Calculated properties

r2SCAN run on amorphous Ga-Zn oxide (Ga:Zn = 5:1), Ga atom (bonded to 5 O; 3.95 Å from the defect) at an O vacancy with one H 2.2 Å away (charge -1; as H on metal; the missing O was bonded to 2 Ga and 1 Zn; the metals nearest to the vacant site are Ga at 1.6 Å, Ga at 1.7 Å, Zn at 2.4 Å, Ga at 3.0 Å and Ga at 3.1 Å) (remark: such values missed their lab check; a learned potential made the glass; metals trap two of the electrons) finished: ⁷¹Ga QCC (C_Q) = -20.7 MHz, ηQ = 0.64